Computed values

ThCr2Si2-type BaRu2As2, (101) face, t_film = 11.9 Å by DFT-PBEsol (remark: doubtful: it includes the strain energy of another functional's geometry) → γ_surf 1.48 J/m2
ilmenite-type LN in R-3, rhombohedral, (0001) face, t_film = 18.9 Å by MACE-MPA-0 (machine-learned potential) → γ_surf 0.36 J/m2
In2BAlN4 in I-4, tetragonal, (100) face, t_film = 11.4 Å by revPBE+D3(BJ) (remark: doubtful: it includes the strain energy of another functional's geometry) → γ_surf 2.75 J/m2
molybdenum monocarbide in F-43m, cubic, (110) face, t_film = 8.2 Å by PET-OMat-S (machine-learned potential) → γ_surf 1.59 J/m2
CrB-type NbB in Cmcm, (001) surface, 7.9 Å film by DFT-PBEsol → γ_surf 3.57 J/m2
ordered Sn0.5Ge0.5Te in R3m, rhombohedral, (11-20) face, t_film = 6.4 Å by DFT-PBE (remark: doubtful: it includes the strain energy of another functional's geometry) → γ_surf 0.31 J/m2
ordered Mg0.2Zn0.8S in R3m, rhombohedral, (11-20) face, t_film = 3.8 Å by PBEsol+D3(BJ) (remark: doubtful: it includes the strain energy of another functional's geometry) → γ_surf 0.76 J/m2
PbSnTe2 in P4/mmm, tetragonal, (110) face, t_film = 9.6 Å by DFT-PBEsol → γ_surf 0.28 J/m2
Ni2Cu3 in C2/m, monoclinic, (001) face, t_film = 8.0 Å by PET-OMat-S (machine-learned potential) → γ_surf 2.39 J/m2
aluminium, (001) face, t_film = 18.1 Å by DFT-PBEsol → γ_surf 1.15 J/m2; vs experiment: Al (fcc, Fm-3m): mean surface energy 1.169 J/m² (polycrystal, ultrasonic measurement)
In2GaSb3 in P3m1, trigonal, (11-20) face, t_film = 6.8 Å by DFT-PBEsol → γ_surf 0.48 J/m2
YNi2Si2 in I4/mmm, (100) surface, 7.9 Å film by DFT-PBE → γ_surf 1.78 J/m2
orthorhombic molybdenum digermanide, (001) face, t_film = 8.5 Å by DFT-PBEsol → γ_surf 2.43 J/m2
CoPdGe in P4/nmm, tetragonal, (100) face, t_film = 5.4 Å by PET-OMat-S (machine-learned potential) → γ_surf 1.49 J/m2
CsO3Cl in Pmn21, orthorhombic, (100) face, t_film = 13.1 Å by PW91 (remark: doubtful: it includes the strain energy of another functional's geometry) → γ_surf 0.20 J/m2
Pb3HgSeTe3 in Amm2, orthorhombic, (010) face, t_film = 12.1 Å by DFT-PBEsol → γ_surf 0.30 J/m2
iridium dioxide in P42/mnm, tetragonal, (001) face, t_film = 4.7 Å by DFT-PBEsol → γ_surf 2.92 J/m2
MgCdZn2Te4 in Cm, monoclinic, (010) face, t_film = 6.6 Å by DFT-PBEsol → γ_surf 0.33 J/m2
ordered In0.8Al0.2P in Imm2, orthorhombic, (100) face, t_film = 8.3 Å by PET-OMAD-S (machine-learned potential) → γ_surf 0.74 J/m2
Ag2GaAlO4 in P-3m1, trigonal, (11-20) face, t_film = 4.5 Å by SevenNet-l3i5 (machine-learned potential) → γ_surf 0.99 J/m2
ruthenium metal, (10-10) face, t_film = 4.7 Å by DFT-r2SCAN (remark: doubtful: it includes the strain energy of another functional's geometry) → γ_surf 2.99 J/m2
akimotoite (magnesium metasilicate) in R-3, rhombohedral, (0001) face, t_film = 4.6 Å by DFT-PBE → γ_surf 1.03 J/m2
In2AlPAs2 in Imm2, (010) surface, 12.5 Å film by SCAN (remark: doubtful: it includes the strain energy of another functional's geometry) → γ_surf 0.60 J/m2
Ga5AlN6 in P31m, trigonal, (10-10) face, t_film = 9.6 Å by DFT-r2SCAN (remark: doubtful: it includes the strain energy of another functional's geometry) → γ_surf 1.91 J/m2